Calculated properties

monoclinic HfO2 in P21/c, interstitial H next to interstitial N, net spin 0 μB at charge +2 and 1 μB at charge +1, in a metastable form at charge +1 / DFT-HSE06 (remark: one charge is never the lowest (negative U); from an extrapolated curve; such values missed their lab check) / relaxation energy (charge +1, from the geometry of charge +2): 0.90 eV / Huang Rhys factor (charge +1, from the geometry of charge +2): 23